Simulation summary

Ag5Si [Amm2] was studied in WC, where its density of states within about 0.4 eV of the Fermi energy equals 0.326 states/eV per atom.

YZr3Co6Al2 [R3m] was studied in r2SCAN, where its density of states within about 0.4 eV of the Fermi energy equals 0.984 states/eV per atom, its maximum phonon frequency at Γ (simulation cell) equals 418.7 cm^-1 and its ΔE_mix vs. R-3m Zr2Co3Al and R-3m Y2Co3Al equals 20.11 meV/atom.